DFT results

1. In(NMe2)3 adsorbed on fluorinated bixbyite In2O3(111), with 10.1 F per nm², coverage 0.56 per nm², intact: r2SCAN+rVV10 (remark: the gap nearly closes, so it's sensitive to the cell and method; one of several forms of this termination; a bond of the surface opens) min. d(N–In), adsorbate N to surface In 2.23 Å, min. d(In–F), adsorbate In to surface F 2.10 Å, largest change in In-N bond length on adsorption 0.125 Å, largest change in C-N bond length on adsorption 0.043 Å, largest change in C-H bond length on adsorption -0.012 Å
2. SiH2(NHtBu)2 adsorbed on bare InP(110), coverage 0.68 per nm², intact: r2SCAN+rVV10 min. d(N–In), adsorbate N to surface In 2.44 Å, largest change in Si-N bond length on adsorption 0.080 Å, largest change in C-N bond length on adsorption 0.056 Å, largest change in N-H bond length on adsorption 0.015 Å